an oxygen adlayer on an Ag(111) slab strained by +1% was studied in HSE06 (our DFT code, free layers: 2, k points: 12, layers: 4), where its O chemisorption energy at 1/4 ML equals 0.115 eV and its work function shift at 1/4 ML coverage equals 1.35 eV.
O2 on Rh(111), with oxygen at 1/2 ML was studied in PET-MAD (a learned potential), where its O2 dissociation barrier equals 0.00 eV and its dissociative adsorption energy of O2 equals -3.18 eV.
Within a tunnelling model on r2SCAN (VASP, relaxed), substitutional Se on Si site 4 (2 Ti and 3 Si neighbors) in layer 2 of the a-Ti0.50Si0.50/Si interface (sample 23) is found to have a log₁₀(ρc in Ω·cm²) of -9.36.
a (10-11) grain boundary in Ru with C in hole 3 and its roomy atom taken out, in a 2-fold cell was studied in r²SCAN, where its energy of segregation per defect equals -0.472 eV, its excess volume equals 0.712 Å and its resistance-area product equals 0.6774 fΩ m².